DFT results

* monoclinic zirconium dioxide, Ti-vacancy pair (Ti(Zr)–V(O)), charge -1, spin 1/2, on the O site with 3 Zr at a mean 2.09 Å, about C1 symmetry, nucleus: Zr with 6 O at 2.04 to 2.29 Å, 3.85 Å from the atom with the most spin: r2SCAN on HSE06 geometries Voronoi atomic spin population ρ -0.126 electrons
* hafnium silicate (HfSiO4) [No. 141], Si-Y pair (Si(Hf)–Y(Hf)), charge -2, spin 1/2, about C1 symmetry, nucleus: Y with 8 O at 2.18 to 2.39 Å, part of the defect, 3.2 Å from the atom with the most spin: DD-PBE0 on HSE06 geometries Voronoi atomic spin population ρ 0.000 electrons
* HfO2 [Pca21], Ti on Hf's site next to interstitial O, charge -1, spin 1/2, about C1 symmetry, nucleus: Hf with 7 O at 2.06 to 2.23 Å, 2.06 Å from the atom with the most spin: DD-PBE0 on HSE06 geometries (remark: this charge is never the stable one; the electron may be partly the host's own) Voronoi atomic spin population ρ -0.009 electrons
* rutile tin dioxide, Al-N pair (Al(Sn)–N(O)), charge -1, spin 1/2, about C2v symmetry, nucleus: Sn with 6 O at 2.04 to 2.07 Å, 4.78 Å from the atom with the most spin: hybrid DFT (HSE06) Voronoi atomic spin population ρ -0.001 electrons, net s-electron spin within the atom's projector augmented-wave sphere -0.001 electrons
* 4H-SiC [P63mc], Mg on Si's site next to vanadium (V, which isn't a vacancy) on Si's site, 4H polytype, charge 0, spin 1/2, on the hexagonal site of Si and the quasi-cubic site of Si, about C1 symmetry, nucleus: Si with 4 C at 1.85 to 1.89 Å, 1.85 Å from the atom with the most spin, the lower in isotropic coupling's size of 2 such: PBEsol on HSE06 geometries Voronoi atomic spin population ρ 0.005 electrons
* ordered Hf0.5Zr0.5O2 [No. 7], Sc-Ta pair (Sc(Hf)–Ta(Hf)), polar orthorhombic phase, Hf and Zr in alternate (001) planes, charge -1, spin 1/2, about C1 symmetry, nucleus: Sc with 7 O at 2.07 to 2.39 Å, part of the defect, 3.52 Å from the atom with the most spin: DD-PBE0 on HSE06 geometries Voronoi atomic spin population ρ 0.001 electrons
* gallium phosphide (GaP), Zn-Zn pair (Zn(Ga)–Zn(Ga)), charge -1, spin 1/2, about C2v symmetry, nucleus: P with 3 Ga at 2.34 to 2.36 Å and 1 Zn at 2.39 Å, 3.82 Å from the atom with the most spin, mean of 2 alike: DD-PBE0 on HSE06 geometries (remark: probably depends on the cell's size) Voronoi atomic spin population ρ 0.082 electrons
* rutile germania [No. 136], Al-Si pair (Al(Ge)–Si(Ge)), charge 0, spin 1/2, about Cs symmetry, nucleus: Si with 6 O at 1.75 to 1.94 Å, part of the defect, 1.94 Å from the atom with the most spin: PBEsol on HSE06 geometries Voronoi atomic spin population ρ -0.006 electrons
* silicon (Si), Au-Se pair (Au(Si)–Se(Si)), charge 0, spin 1/2, about Cs symmetry, nucleus: Si with 3 Si at 2.32 to 2.36 Å and 1 Au at 2.37 Å, 2.37 Å from the atom with the most spin, mean of 2 alike: PBEsol on HSE06 geometries (remark: not a gapped ground state in this method; sensitive to the k-mesh) Voronoi atomic spin population ρ 0.129 electrons
* zirconium silicate (ZrSiO4) [No. 141], Al-F pair (Al(Si)–F(O)), charge -1, spin 1/2, about Cs symmetry, nucleus: Al with 3 O at 1.70 to 1.71 Å and 1 F at 1.74 Å, part of the defect, 3.86 Å from the atom with the most spin: PBEsol on HSE06 geometries Voronoi atomic spin population ρ 0.000 electrons
* aluminum nitride (AlN), Al-site Zr, charge 0, spin 1/2, about Cs symmetry, nucleus: Al with 4 N at 1.85 to 1.90 Å, 3.2 Å from the atom with the most spin, mean of 2 alike: PBEsol on HSE06 geometries Voronoi atomic spin population ρ 0.008 electrons
* gallium arsenide (GaAs), Si-vacancy pair (Si(As)–V(As)), charge +1, spin 1/2, about Cs symmetry, nucleus: Ga with 4 As at 2.45 to 2.48 Å, 4.03 Å from the atom with the most spin: r2SCAN on HSE06 geometries (remark: this charge is never the stable one) Voronoi atomic spin population ρ 0.017 electrons